Calculated properties

Formula, Symmetry, Theory, Result
Sn2Te3, P-3m1, r2SCAN, Allen-Dynes logarithmic average frequency ωln calculated with the r2SCAN functional 6.9 meV; London magnetic penetration depth of the defect-free crystal from r2SCAN 70 nm; intrinsic coherence length ξ0 from r²SCAN 216 nm; relative width of the superconducting gap distribution on the Fermi surface (r2SCAN functional) 46 %; λep⟨(ħω)²⟩ with the r²SCAN functional 54 meV²
F6 H8 N2 Ti1, P-3m1, HSE06+D3, ΔHf -1.77 eV/atom
Bi3 La1 Te6, P2_1/m, HSE06, calculated band gap Eg 1.12 eV
Cd1 Cs1, P-1, r²SCAN+rVV10, calculated band gap Eg 0.00 eV
NaLiTe, Pnma, r2SCAN, calculated Kane energy parameter of the lowest vertical band-to-band transition 3.70 eV
Ti2Pd3Pt3, P63/mmc, r2SCAN, "r2SCAN plasma frequency 2.58 eV; electrical resistivity of a square nanowire 8 nm wide at 300 K (r2SCAN) 34.3 μΩ-cm; phonon contribution to the resistivity at 77 K (Ziman formula, r2SCAN meta-GGA) 3.69 μΩ-cm; Drude mean free time of electrons at 300 K from the r2SCAN functional 31.7 fs; phonon-limited TCR at 300 K 0.361 % per K; ρ_max/ρ_min over crystal directions in r2SCAN 1.67"
K2 Mo2 O7, P-1, r2SCAN, modulus of rigidity 16 GPa; elastic modulus 41 GPa
pyrite-type PdN2, -, "Meep, on r²SCAN", wire-grid polarizer extinction ratio at 193 nm -8.7 dB; wire-grid transmittance T at λ = 193 nm 5 %